Simulation summary

formula	space group	case	method	result
manganese chromite (MnCr₂O₄)	Fd3̄m	(100) facet	the study of adsorption in HSE06+D4 (starting from r2SCAN's structures)	HSE06-D4 adsorption energy of H₂O -0.62 eV
Ba2ZnP2	Ibam	-	r2SCAN+rVV10	hydrogenic acceptor level depth E_A − E_V 53.5 meV; acceptor Bohr radius 6.4 Å; donor level depth E_C − E_D (hydrogenic model) 21.5 meV; effective donor Bohr radius a_D 16.7 Å; static dielectric constant for point-charge screening 19.9
Cd₃BeS₄	I4̄2m	As_Cd	the study of a defect (r2SCAN, against HSE06's band edges)	mid-gap defect formation energy in the most favourable chemical-potential limit 1.42 eV; defect formation energy E_f (most stable site, E_F at mid-gap, growth conditions favoring the defect) 1.39 eV
Rh₇Pt₅	C2/m	-	r2SCAN meta-GGA	formation energy per atom 0.01 eV per atom
Ba₅Nb₄O₁₅	P3̄m1	gap: HSE06, wavelength: 589, thickness: 500	r2SCAN with independent particles and HSE06's gap, at long wavelengths	independent-particle refractive index in the long-wavelength limit 2.13; long-wavelength birefringence in the independent-particle approximation 0.098
SbAs₃Te₆	P2₁/m	Naᵢ	the study of a defect (r2SCAN+rVV10, against HSE06's band edges)	mid-gap defect formation energy in the most favourable chemical-potential limit 0.52 eV; interstitial formation energy at mid-gap (elemental reference) -1.33 eV
mercury tungstate (HgWO₄)	C2/c	V_O[0]	r2SCAN meta-GGA	net moment change per monovacancy (ΔM_vac) 0.00 μB
calcite-type InBO3	R-3c	-	a fit to the RPA's screening (on r2SCAN's bands)	screening wavenumber 1.47 Å⁻¹
scheelite zirconium germanate	-	(001) facet	r2SCAN+rVV10	semilocal EA 3.39 eV; semilocal ionization energy 7.98 eV
Y₃SiN₂	P6₃/mmc	(202̄1) facet	DFT (PBEsol)	surface energy per unit area 1.24 J/m2
Zr2TiN	R-3m	-	r2SCAN meta-GGA	cell volume per atom 17.0 Å3/atom
Zr₄MnCu	I422	(332) facet	r2SCAN meta-GGA	surface energy per unit area 1.70 J/m2
PbZrO₄	I4₁/a	-	G₀W₀@r2SCAN (with r2SCAN's spin-orbit coupling added)	computed G0W0+SOC direct band gap 3.06 eV; lowest direct bandgap relative to the fundamental bandgap (one-shot GW with spin-orbit interaction) 0.00 eV
TiFe₁₅P₆₄	C2	-	HSE06 hybrid DFT	computed energy band gap 1.17 eV
CaCu₂Ga₂	P4/nmm	-	r2SCAN meta-GGA	cell volume per atom 17.4 Å3/atom
BaPtAuSn₂	P4/nmm	(111) facet	r2SCAN meta-GGA	surface energy per unit area 0.79 J/m2